| compound | system | method | remark | result |
|---|---|---|---|---|
| clean α-Al2O3(0001) surface | ordered monolayer of the amine C4H11N (R-NH2 → RNH2*, R = butyl), 1-molecule cell, 2.56 molecules/nm² | rev-vdW-DF2 | not checked against measurements | reaction energy per molecule (from the uncoated surface and the gas, negative if favourable) -2.23 eV; reaction energy per area (from the uncoated surface and the gas, negative if favourable) -5.7 eV/nm² |
| clean Cu(111) single-crystal surface | ordered monolayer of the alkyne C10H18 (R-C≡CH → RCC* + ½ H2, R = octyl), 2-molecule cell, 5.21 molecules/nm² | rev-vdW-DF2 | not checked against measurements | reaction energy per molecule (from the uncoated surface and the gas, negative if favourable) -1.26 eV; reaction energy per area (from the uncoated surface and the gas, negative if favourable) -6.6 eV/nm²; work function of the uncoated surface 5.07 eV |